[DFT-PBE] PSbSe2Te, two-dimensional structure, fixed PTeAsSe2 cell (remark: doubtful): electron affinity = 4.21 eV
[rev-vdW-DF2] zinc aluminum sulfide, two-dimensional structure: electron affinity = 3.51 eV
[HSE06@PBE] boron monoarsenide, two-dimensional structure: electron affinity = 3.93 eV
[HSEsol] Sb2Se2Te, sheet: electron affinity = 4.64 eV